Calculated properties

compound & symmetry & case & functional & result & lab value \\
\hline
Al$_{5}$O$_{9}$B & Cmc2$_{1}$ & point defect v$_{O}^{0}$ & DFT-HSE06 & change in total cell magnetization due to one vacancy 0.00 Bohr magnetons & - \\
Cd$_{2}$AuMg & I4/mmm & point defect v$_{Mg}^{0}$ & DFT-r2SCAN & change in total cell magnetization due to one vacancy 0.00 Bohr magnetons & - \\
Co$_{4}$Zr$_{3}$Ge$_{4}$ & Immm & - & DFT-r2SCAN & formation energy per atom -0.59 eV/atom & - \\
Pt$_{7}$Rh$_{16}$Ru(0 0 1) surface & Cm & - & DFT-r2SCAN & surface energy per unit area 2.45 J/m^2 & - \\
orthorhombic barium orthosilicate & Pnma & - & r²SCAN+rVV10 & crystallographic density D$_{x}$ 5.53 g/cc; ΔE vs. competing phases -83 meV atom⁻¹; cohesive energy 6.28 eV/atom & density 5.48 g/cm³ (Eu2+-activated phosphor) \\
pilsenite (Bi4Te3) & R-3m & (10-17) surface & r²SCAN+rVV10 & work function Φ 4.17 eV & - \\
cadmium chloride & I$\bar{4}$2d & - & NEVPT2 & position of the ⁴A_2(⁴F) → ⁴T_1(⁴F) band of Co²⁺ 0.749 eV; Co²⁺ ⁴A_2 → ⁴T_1(P) transition energy 2.34 eV & - \\
Mg8Hg8Cd16TeSe31 & Cm & - & HSEsol & volume 27.8 Å3/atom & - \\
Cd$_{4}$RbAs$_{3}$(0001) surface & R$\bar{3}$m & - & DFT-r2SCAN & work function Φ 1.21 eV & - \\
PuPS4 & P-1 & - & r²SCAN+rVV10 & crystallographic density D$_{x}$ 4.62 g/cc; ΔE vs. competing phases 5 meV atom⁻¹; cohesive energy 4.35 eV/atom & - \\
monoclinic lithium manganese(III) oxide & C2/m & - & DFT-r2SCAN & surface oxygen vacancy formation energy 4.20 eV & - \\
CdCu$_{2}$SiSe$_{4}$ & Pmn2$_{1}$ & - & a search for surface states (r²SCAN) & calculated extension of empty surface states into the gap from the conduction band edge 0.00 eV; calculated extension of filled surface states into the gap from the valence band edge 0.00 eV; calculated part of the energy gap E$_{g}$ taken up by surface states 0.00 eV & - \\
SrLuCuS3 & Cmcm & - & DFT-r2SCAN & crystallographic density D$_{x}$ 5.55 g/cc; ΔE vs. competing phases -46 meV atom⁻¹; cohesive energy 5.07 eV/atom & - \\
Cd$_{2}$MgTeSe$_{2}$ & Cmc2$_{1}$ & - & r²SCAN+rVV10 & formation energy per atom -0.86 eV/atom & - \\
ordered Mg$_{0.25}$Zn$_{0.75}$S & P$\bar{4}$3m & point defect v$_{Zn}^{0}$, Zn-rich conditions & DFT-r2SCAN & ΔE$_{f}$ 4.90 eV & - \\
Mn$_{15}$Ca$_{8}$LiSb$_{16}$ & Cm & - & r²SCAN+rVV10 & B$_{0}$ 47 GPa & - \\